| Formula | Symmetry | System | Functional | Surface energy γ [J/m^2] |
|---|---|---|---|---|
| MnTl2Cl4 (100) surface | P21/m, monoclinic | - | r2SCAN+rVV10 | 0.24 |
| Sc4GeS2 | R-3m | (01-18) surface | r2SCAN meta-GGA | 0.70 |
| Nb4TaC5 (105) surface | Immm, orthorhombic | - | r2SCAN meta-GGA | 1.60 |
| quaternary Heusler AlCoFeTi (110) surface | - | no spin | r2SCAN meta-GGA | 2.98 |